Computed values

- interstitial H defect near the a-SiO2/β-Ga2O3 interface with (-201) orientation, 5.2 Å into the β-Ga2O3 from interface 2, bonded to 1 O at charge +1, bonded to 2 Ga at charge -1: TASK (remark: one site in one model; one charge is only metastable; the H stays a proton, with its electrons on the stack's own atoms; its depth differs with its charge; the same calculation in HSE06 missed its lab check) (+1/0) charge transition level above the VBM of β-Ga2O3 4.27 eV
- oxygen vacancy near the a-Al2O3/β-Ga2O3(-201) interface, 3.3 Å into the β-Ga2O3 from interface 1: HISS (remark: one site in one model; the same calculation in HSE06 missed its lab check) (+2/0) charge transition level above the VBM of β-Ga2O3 3.76 eV